We ran a learned potential (on structures that it relaxed and DFT didn't) on rhombohedral Sc₂Fe₃Co (R-3m) (ion: Fe, by: vacancy, directions: 1) and found that its Fe vacancy migration barrier along the lowest-energy path (machine-learning potential) is 1.00 eV.